Computed values

We ran harmonic transition-state theory on RPBE//rev-vdW-DF2 on the reaction AlHF2* → AlHF* + F* on Al/Ir-terminated IrAl(110) (remark: the saddle has no imaginary mode on a rigid slab) and found that its base-10 logarithm of the reactive sticking coefficient at 300 °C is 0.0. We ran rev-vdW-DF2//r2SCAN+rVV10 on the reaction Ni* + 2 Hacac(g) → Ni vacancy holding 2 H + Ni(acac)2(g) at a top Ni atom (originally bonded to 5 O) on NiO (100) surface, no adsorbates (surface area of 1.38 nm² per cell) (remark: r2SCAN+rVV10 missed its lab check on which materials etch; another spin state is close in energy) and found that its overall reaction energy, normalized per atom removed is -0.70 eV. We ran r2SCAN on r2SCAN+rVV10 geometries on a surface Ir atom (bonded to 9 Ir, and to Se of the adsorbate; 0.1 Å above the adsorbate-free surface's top heavy atom; one of 2 alike) beside reacted H2Se (split into Se (on Ir) and 2 × H (on Ir)) on uncovered (111) face of iridium (0.98 nm⁻² coverage) (remark: other products may be lower) and found that its Bader charge on Ir in the ground state is -0.04 e and its Bader charge on Ir in the core-hole state, including the charge of the hole is -0.19 e. When a neutral P atom on Ge's site in chlorine-terminated Ge(001)-2×1 surface (A = 1.28 nm² per surface cell) is calculated with rev-vdW-DF2//r2SCAN+rVV10 (remark: r2SCAN+rVV10 missed its lab check), the segregation energy from the ninth to the top atomic layer, negative if favourable is 0.16 eV, the segregation energy from layer 9 to layer 2, negative if favorable is -0.29 eV, the segregation energy from the ninth to the third atomic layer (between the dimer rows), negative if favourable is 0.05 eV, the E_seg(9→3), site below a dimer row, negative = favourable is -0.25 eV, the ΔE_seg (L9 → L4, trough site between dimer rows), <0 favourable is -0.06 eV and the segregation energy from layer 9 to layer 4 (beneath a dimer row), negative if favorable is -0.20 eV. When Al on a lattice site in diamond cubic silicon (Fd-3m) (charge -1, defect conc. 1E20 cm-3, w/o free-carrier scattering) is calculated with HSE06 (partly with r2SCAN force constants) + T-matrix and Boltzmann transport (remark: the same calculation in r2SCAN missed its lab check on dopants that give free carriers), the mean phonon-defect scattering rate τ⁻¹ at 1 THz from the force-constant perturbation VK alone is 0.019 ns⁻¹, the mean phonon-defect scattering rate τ⁻¹ at 1.5 THz from the force-constant perturbation VK alone is 0.10 ns⁻¹, the mean phonon-defect scattering rate τ⁻¹ at 2 THz from the force-constant perturbation VK alone is 0.35 ns⁻¹, the mean phonon-defect scattering rate τ⁻¹ at 3 THz from the force-constant perturbation VK alone is 3.8 ns⁻¹, the mean phonon-defect scattering rate τ⁻¹ at 4 THz from the force-constant perturbation VK alone is 50 ns⁻¹ and the mean phonon-defect scattering rate τ⁻¹ at 6 THz from the force-constant perturbation VK alone is 37 ns⁻¹. When ClF3 adsorbed on amorphous InGaZnO4 with 6.9 OH per nm² (coverage 0.86 per nm², reacted: split into OF2Cl (with O from the surface, on In) and F (on In), 1 Cl-F bond opened) is calculated with ωB97M-V//r2SCAN+rVV10 (remark: not checked against measurements; one small patch, and a learned potential made the glass; the surface is metastable, as it has a lower form; other products may be lower), the ΔE_ads, reactive, from the gas phase (exothermic < 0) is -2.19 eV. When the elementary step NbI5* + SiI3* → NbI4* + SiI4* on Si-terminated NbSi2(10-12) is calculated with harmonic transition-state theory on rev-vdW-DF2 (remark: this method missed its lab check on barriers; close to its periodic image, so may depend on the cell's size; further bonds break past the saddle), the log10(kf/s⁻¹) at 200 °C, per site at unit coverages is 6.2, the log10(kf/s⁻¹) at 300 °C, per site at unit coverages is 7.4 and the log10(kf/s⁻¹) at 400 °C, per site at unit coverages is 8.2. When an In atom (bonded to 5 O; 3.89 Å from the defect) at an O vacancy holding one H (charge -1; as H on metal; the missing O was bonded to 2 In and 2 Ga; nearest metals Ga at 2.0 Å, In at 2.1 Å, In at 2.2 Å, Ga at 2.2 Å and In at 3.5 Å) in amorphous 3:2:1 indium-gallium-zinc oxide is calculated with r2SCAN meta-GGA (remark: not checked against measurements; a learned potential made the glass; metals trap two of the electrons, and in HSE06 such forms are almost never as stable as charge +1; without the cell's charged background, about 0.2 eV higher per unit of positive charge; with the core hole its sign may differ), the ΔEB(In 1s, initial state) with respect to the pristine-film In average is 0.26 eV and the initial-state chemical shift of the In 1s XPS binding energy from the same atom's defect-free value is -0.04 eV.